{"compound": "InGaSb2", "space_group": "Pmmn", "system": "at 2 GPa", "method": "PET-MAD-S 1.6 (machine-learned potential)", "V/N [Å³ per atom]": 25}
{"compound": "TiTaNb4N6", "space_group": "P3m1", "system": "+2.25% shear strain between [0001] and [1-100]", "method": "rev-vdW-DF2", "average DOS within approximately ±0.4 eV of the Fermi level [states/eV per atom]": 0.285}
{"compound": "Co3NiCu3Zn", "space_group": "P-6m2", "method": "PET-OMat-S (machine-learned potential)", "ΔEf [eV per atom]": 0.1}
{"compound": "HgSiN2", "space_group": "P3m1", "system": "+2.4% biaxial strain in the (11-20) plane", "method": "DFT-PBE", "V/N [Å³ per atom]": 13}
{"compound": "RbLiTa2O6", "space_group": "Cmmm", "system": "on the lattice of KLiTa2O6", "method": "HSE06@PBE", "calculated bandgap energy [eV]": 4.0}
{"compound": "Sc2GaN3", "space_group": "P-3m1", "system": "+1% biaxial strain in the (0001) plane, other dimensions held", "method": "GW (G0W0 from PBE)", "calculated Eg^dir [eV]": 3.052}
{"compound": "WSeTe", "system": "atomically thin sheet, +2.4% biaxial strain in its plane", "method": "DFT (LDA)", "strain energy Es [meV per atom]": 14.55, "avg. in-plane σ2D (tension > 0) [N/m]": 2.994}
{"compound": "HfSi5C6", "space_group": "P3m1", "method": "HSE06@PBE", "calculated Eg^dir [eV]": 2.169}
{"compound": "pyrite-type PtP2", "space_group": "Pa-3", "system": "-1.5% biaxial strain in the (001) plane", "method": "DFT-PBEsol", "conduction-band effective mass [m₀]": 0.96}
{"compound": "platinum digermanide", "space_group": "Pnnm", "method": "optB88-vdW", "average DOS within approximately ±0.2 eV of the Fermi level [states/eV per atom]": 0.365}
{"compound": "Ga3P3H2", "system": "atomically thin sheet", "method": "DFT-r2SCAN", "calculated Eg^dir [eV]": 1.770}
{"compound": "Nb2MoVO8", "space_group": "Pm", "system": "+1% uniaxial strain along [100]", "method": "DFT-PBEsol", "d_max from Nb to its first coordination shell [Å]": 2.073, "mean transverse strain ε_trans [%]": -0.416}
{"compound": "zinc blende cadmium sulfide", "space_group": "F-43m", "system": "-0.5% biaxial strain in the (110) plane", "experiment": "unstrained CdS (zincblende, F-43m): band gap = 2.53 eV (300 K, direct)", "method": "B3PW91", "calculated Eg^dir [eV]": 2.333}
{"compound": "WMoS4", "space_group": "P-6m2", "system": "+2% biaxial strain in the (0001) plane", "method": "GFN1-xTB (tight binding)", "remark": "doubtful: it relaxed to a cell whose proportions differ from the given one's by over 8%", "V/N [Å³ per atom]": 18}
{"compound": "TiSi2O6", "space_group": "C222", "method": "DFT (LDA)", "ΔEf [eV per atom]": -3.2}
{"compound": "Pb3GeSSe2Te", "system": "atomically thin sheet, +1.5% uniaxial strain along a shortest lattice vector", "method": "HSEsol", "calculated bandgap energy [eV]": 1.4}